Simulation summary

- BaPd2SbSn (P4/nmm): r2SCAN ħω_p (intraband, unscreened) 4.62 eV, lowest bare plasma energy over all polarisations 3.50 eV, ħω of the lowest plasmon 11.83 eV, negative of the ratio of the real to the imaginary part of the permittivity at 633 nm 0.81, absorptance averaged over the solar spectrum in the opaque limit 40 %, daylight transmittance of a 10 nm film 56 %
- FeInF5 (Immm): r²SCAN+U shifted to the HSE06 gap refractive index n (λ → ∞) 1.48, optical dielectric constant 2.18, optical constant n at 589 nm 1.49, Δn(λ → ∞) 0.008, 589 nm birefringence 0.009, Abbe number V_d 56